Computed values

monoclinic In2Ga2P3Sb (Cm), +1.5% biaxial strain parallel to (010)
functional: PBEsol
longest In bond length in the first coordination shell: 2.736 Å
perpendicular strain ε⊥ along the (010) normal: -0.969 %